Calculated properties

IrPdGa2 (space group P4/mmm) by r²SCAN -> mean atomic volume 14 Å³/atom
Mg5Al9 (space group R-3m) by r²SCAN -> mean atomic volume 19 Å³/atom
NbRh2Al3 (space group P4/mmm) by r²SCAN -> mean atomic volume 14 Å³/atom
CuTa2O6 (space group C2/m) by r²SCAN -> mean atomic volume 12 Å³/atom